triclinic double perovskite strontium magnesium molybdate, arsenic substitutional on oxygen (site 1 of 3), on 1 of 18 sublattice sites; r2SCAN; total spin magnetic moment of the cell 1 μ_B; maximum atom-resolved spin moment 0.441 μ_B
orthorhombic Fe1 Ga4 Sr1 (Pmma, No. 51), silicon substitutional on gallium (4-fold site), on 1 of 16 sublattice sites; r2SCAN (remark: doubtful: a label or description may not fit the structure that was computed); total spin magnetic moment of the cell 5.731 μ_B
monoclinic ordered ZnS0.75Te0.25 (Cm, No. 8), arsenic substitutional on sulfur (site 5 of 6), on 1 of 12 sublattice sites; SCAN+rVV10 (remark: doubtful: the moment doesn't fit the electron count, so bands are partly filled on this k-mesh); total spin magnetic moment of the cell 0.553 μ_B; maximum atom-resolved spin moment 0.132 μ_B
trigonal Mg2SiO4 (magnesium orthosilicate) (P-3m1, No. 164), iron substitutional on silicon, on 1 of 6 sublattice sites; MS2; total spin magnetic moment of the cell 2 μ_B; maximum atom-resolved spin moment 1.497 μ_B
monoclinic Cd1 Na2 O4 Pb1 (P2/m, No. 10), bismuth substitutional on lead, on 1 of 4 sublattice sites; r2SCAN+rVV10; total spin magnetic moment of the cell 0.944 μ_B; maximum atom-resolved spin moment 0.182 μ_B
monoclinic ordered SiS0.5Se1.5 (Cm, No. 8), chlorine substitutional on selenium (site 3 of 3), on 1 of 18 sublattice sites; r2SCAN+D3(BJ); total spin magnetic moment of the cell 1 μ_B; maximum atom-resolved spin moment 0.145 μ_B
tetragonal barium titanate, neutral vacant oxygen site (next to 1 Ti), calculated in a cell of 30 atoms; LDA (remark: doubtful: the moment doesn't fit the electron count, so bands are partly filled on this k-mesh); total spin magnetic moment of the cell 1.066 μ_B; maximum atom-resolved spin moment 0.153 μ_B
spinel magnesium orthogermanate, phosphorus substitutional on germanium, on 1 of 8 sublattice sites; r2SCAN+D3(BJ) (remark: doubtful); total spin magnetic moment of the cell 0.405 μ_B; maximum atom-resolved spin moment 0.012 μ_B
β-indium monoselenide (P63/mmc, No. 194), mercury substitutional on indium, on 1 of 16 sublattice sites; rVV10 (remark: doubtful: the moment doesn't fit the electron count, so bands are partly filled on this k-mesh); total spin magnetic moment of the cell 0.546 μ_B; maximum atom-resolved spin moment 0.036 μ_B
KF (Pm-3m), O substituting for F, 1 in 16; mBJ; total spin magnetic moment of the cell 1 μ_B; maximum atom-resolved spin moment 0.899 μ_B
hexagonal yttrium indium oxide (P63cm, No. 185), barium substitutional on yttrium (site 2 of 2), on 1 of 6 sublattice sites; r2SCAN; total spin magnetic moment of the cell 1.001 μ_B; maximum atom-resolved spin moment 0.091 μ_B
monoclinic S8 Sn2 Ti1 V1 (C2/m, No. 12), neutral vanadium interstitial, calculated in a cell of 24 atoms; r2SCAN; total spin magnetic moment of the cell 6.947 μ_B; maximum atom-resolved spin moment 2.413 μ_B
monoclinic gallium(III) selenide, cadmium substitutional on gallium (site 2 of 2), on 1 of 20 sublattice sites; PBEsol (remark: doubtful: the moment doesn't fit the electron count, so bands are partly filled on this k-mesh); total spin magnetic moment of the cell 0.747 μ_B; maximum atom-resolved spin moment 0.161 μ_B
2H β-gallium selenide, palladium substitutional on gallium, on 1 of 16 sublattice sites; rev-vdW-DF2 (remark: doubtful: the moment doesn't fit the electron count, so bands are partly filled on this k-mesh); total spin magnetic moment of the cell 0.556 μ_B; maximum atom-resolved spin moment 0.195 μ_B
orthorhombic Ca1 Mn1 Se3 Sr1 (Cmcm, No. 63), neutral vacant manganese site, calculated in a cell of 36 atoms; PBEsol (remark: not the ground state); total spin magnetic moment of the cell 23 μ_B; maximum atom-resolved spin moment 3.965 μ_B
Sr2V2O7 (C2/m), Ti substituting for V, 1 in 6; LDA+U; total spin magnetic moment of the cell 1 μ_B; maximum atom-resolved spin moment 0.415 μ_B
tetragonal ordered Sr0.5Ca0.5O (P4/mmm, No. 123), neutral calcium interstitial, calculated in a cell of 32 atoms; r2SCAN (remark: doubtful); total spin magnetic moment of the cell 0.283 μ_B; maximum atom-resolved spin moment 0.067 μ_B
WMo3S4Se4 (Imm2), As substituting for S (next to 2 Mo and 1 W), 12.5% As; r2SCAN+rVV10 (remark: doubtful: the moment doesn't fit the electron count, so bands are partly filled on this k-mesh); total spin magnetic moment of the cell 0.567 μ_B; maximum atom-resolved spin moment 0.106 μ_B
Li3ScB2O6 (P21/c), As substituting for O (site 3 of 3), 1 in 24; LDA; total spin magnetic moment of the cell 1 μ_B; maximum atom-resolved spin moment 0.596 μ_B
triclinic F1 Se2 (P1, No. 1), chlorine substitutional on selenium (site 4 of 4), doped with 4.17% chlorine; rVV10; total spin magnetic moment of the cell 0.998 μ_B; maximum atom-resolved spin moment 0.202 μ_B
tetragonal Li1 Mn1 Sb1 (P4/nmm, No. 129), selenium substitutional on antimony, on 1 of 8 sublattice sites; r2SCAN (remark: doubtful); total spin magnetic moment of the cell 0.000 μ_B; maximum atom-resolved spin moment 4.307 μ_B
K2LiSb (Cmcm), neutral K vacancy, 32-atom cell; PBEsol (remark: doubtful: the moment doesn't fit the electron count, so bands are partly filled on this k-mesh); total spin magnetic moment of the cell 0.748 μ_B; maximum atom-resolved spin moment 0.099 μ_B
C40 chromium disilicide, bismuth substitutional on silicon, on 1 of 18 sublattice sites; LDA; total spin magnetic moment of the cell 0.926 μ_B; maximum atom-resolved spin moment 0.211 μ_B
rhombohedral Cu1 Ga1 O6 Si2 (R3, No. 146), neutral antisite gallium on the silicon sublattice (site 2 of 2), calculated in a cell of 40 atoms; r2SCAN; total spin magnetic moment of the cell 1 μ_B; maximum atom-resolved spin moment 0.245 μ_B